Crystal	Symmetry	System	Functional	Electronic density of states near the Fermi level (within about 0.2 eV) [states/eV per atom]	Mean Fermi velocity ⟨v$_{F}$⟩ [10⁵ m/s]
In$_{2}$GeS	R$\bar{3}$m, No. 166	fixed In$_{2}$SiS cell	r2SCAN-L	0.403	7.740